optB88-vdW run on PbFCl-type CaFCl, ε_biax = +3% in the (001) plane finished: average electron effective mass = 0.85 m0
GFN1-xTB (tight binding) run on GeSi3 (P3m1) finished: average electron effective mass = 0.30 m0
DFT-PBEsol run on KLuS2 (R-3m) finished: average electron effective mass = 0.50 m0
DFT-PBEsol run on chalcopyrite-type LiPN2, at p = 20 GPa finished: average electron effective mass = 0.41 m0
mBJ run on NaNCO (R3m) finished: average electron effective mass = 0.70 m0
non-SCC DFTB (tight binding) run on c-boron nitride finished: average electron effective mass = 0.53 m0
PBEsol+D3 run on GaAlN2 (P3m1) finished: average electron effective mass = 0.23 m0
DFT-PBE run on Al2PAs (P3m1) (remark: doubtful) finished: average electron effective mass = 0.33 m0
optB88-vdW run on Y2InN3 (P-3m1) finished: average electron effective mass = 0.42 m0
LDA (VWN) run on 1T-tin(IV) sulfide, ε_biax = -1.5% in the (0001) plane finished: average electron effective mass = 0.36 m0
DFT-PBE run on GaScInN3 (I4mm) (remark: doubtful) finished: average electron effective mass = 0.13 m0
DFT-PBEsol run on B1 rubidium iodide finished: average electron effective mass = 0.33 m0 [experiment: electron mass = 0.72 m_e (polaron mass, low temperature, cyclotron resonance)]
DFT (LDA) run on rock-salt SrSe (Fm-3m), -0.8% uniaxial strain along [110] (remark: doubtful) finished: average electron effective mass = 0.34 m0
DFT-PBEsol run on Ga2AlP3 (I-4m2) (remark: doubtful) finished: average electron effective mass = 0.35 m0
DFT-PBE run on ZrSiC2 (R3m) finished: average electron effective mass = 0.49 m0
DFT-r2SCAN run on fluorite CdF2 (Fm-3m), +2.4% biaxial strain in the (001) plane, other dimensions held finished: average electron effective mass = 0.40 m0 [experiment: unstrained CdF2 (Fm-3m): electron mass = 0.4 m_e]
LDA (VWN) run on dicopper oxide (Cu2O) (Pn-3m), ε_biax = -1% in the (001) plane finished: average electron effective mass = 0.95 m0 [experiment: unstrained Cu2O (cuprite, Pn-3m): electron mass = 0.99 m_e (polaron mass, uncorrected)]
DFT-PBE run on wurtzite aluminium nitride (P63mc), at p = 6 GPa finished: average electron effective mass = 0.30 m0
WC run on In2ScN3 (P-3m1) finished: average electron effective mass = 0.16 m0
r²SCAN+D3(BJ) run on brucite MgH2O2 (P-3m1) finished: average electron effective mass = 0.45 m0
SCAN run on cubic caesium germanium bromide finished: average electron effective mass = 0.11 m0
rSCAN run on LaYCu2O4 (P2/m) finished: average electron effective mass = 0.68 m0
DFT-PBE run on TiSiC2 (P-4m2) finished: average electron effective mass = 0.51 m0
DFT-PBEsol run on CsNaS (P4/nmm), at p = 1 GPa finished: average electron effective mass = 0.60 m0